Simulation summary

orthorhombic ReP3 [Pnma] by HSE06 + spin-orbit coupling → intrinsic electrical conductivity in the a direction divided by the relaxation time at 300 K 0.0010 ×10¹⁸ per Ω m s, intrinsic electrical conductivity in the a direction divided by the relaxation time at 600 K 0.11 ×10¹⁸ per Ω m s, intrinsic electrical conductivity in the a direction divided by the relaxation time at 900 K 0.59 ×10¹⁸ per Ω m s, undoped electrical conductivity over relaxation time along the b axis at 300 K 0.00027 ×10¹⁸ per Ω m s, undoped electrical conductivity over relaxation time along the b axis at 600 K 0.041 ×10¹⁸ per Ω m s, undoped electrical conductivity over relaxation time along the b axis at 900 K 0.41 ×10¹⁸ per Ω m s
rhombohedral NiCo2FeSe6 [R3] by DFT (r2SCAN) → Curie temperature 71 K, magnetic transition temperature (MFA) 97 K, θ_CW 49 K
tetragonal Sr2AuGa3Ge4 [P-4m2], 197Au Mössbauer effect by DFT (r2SCAN) → nuclear quadrupole splitting of Au -0.79 mm/s, electric field gradient V_zz at Au -7.45 ×10²¹ V/m², asymmetry parameter η of the Au EFG tensor 0.00
triclinic La3RuIn [P-1] by DFT (r2SCAN) → electric field gradient V_zz at Ru -18.4 ×10²¹ V/m², asymmetry parameter η of the Ru EFG tensor 0.75, magnitude of C_Q(Ru) 205 MHz, highest pure quadrupole resonance frequency of ruthenium 56.5 MHz, electric field gradient V_zz at In 5.56 ×10²¹ V/m², asymmetry parameter η of the In EFG tensor 0.59